Calculated properties

Ru(C6H6)(tmm) adsorbed on Ru(0001) precovered with 12.6 O per nm², 1.59 nm² cell, tmm: trimethylenemethane
functional: r2SCAN+rVV10//rev-vdW-DF2
remark: the same calculation in rev-vdW-DF2 missed its lab check on clean surfaces; includes a transfer of charge that depends on the cell, and is probably overstated; it binds differently on the clean surface
change in adsorption energy from the clean surface (positive if weaker): 0.85 eV

atomic oxygen adsorbed on the Rh(211) surface at a cyclopentadienyl precoverage of 1.7 nm⁻², cell cross-section 1.78 nm^2
functional: r2SCAN+rVV10//rev-vdW-DF2
remark: the same calculation in rev-vdW-DF2 missed its lab check on clean surfaces; the search may have missed a lower arrangement of the layer; the slab's lower magnetic state isn't used; the clean surface's cell may differ in width
change in adsorption energy from the clean surface (positive if weaker): -0.08 eV

O-precovered Mo(110) (11.4 O per nm²) with adsorbed Mo(CO)2, cell cross-section 1.75 nm^2
functional: RPBE//rev-vdW-DF2
remark: the same calculation in rev-vdW-DF2 missed its lab check on clean surfaces; the layer has a lower arrangement that the search missed; the clean surface's cell may differ in width
change in adsorption energy from the clean surface (positive if weaker): 2.03 eV

NH2 on acac-precovered Ir(111) (1.9 acac/nm²), 1.61 nm² cell, acac: acetylacetonate
functional: optB88-vdW//rev-vdW-DF2
remark: the same calculation in rev-vdW-DF2 missed its lab check on clean surfaces; the clean surface's cell may differ in width
change in adsorption energy from the clean surface (positive if weaker): 0.12 eV